r2SCAN predicts that Ir2FeGa in P4/mcc has a bulk modulus of 253 GPa.
r2SCAN predicts that ZrSnO4 in Cmmm has a modulus of rigidity of 98 GPa and a Young's modulus of 254 GPa.
r²SCAN+rVV10 predicts that Al(NO3)2F in P4bm has a cell volume per atom of 11.7 A^3/atom.
r2SCAN predicts that ZnZrN in P3 has a formation enthalpy of -1.21 eV per atom.
r²SCAN+rVV10 gives CuAu-type NaBi a modulus of rigidity of 16 GPa and a Young's modulus of 41 GPa.
r2SCAN gives BeGeO3 in Cmcm a magnetic moment of 0.00 Bohr magnetons per atom.
derived from G₀W₀@HSE06 predicts that NaAgF2 in P63/mmc has a band gap increase from HSE06 to G0W0 of 1.84 eV.
r2SCAN predicts that MnZr2S4 in Fd-3m has a formation enthalpy of -1.60 eV per atom.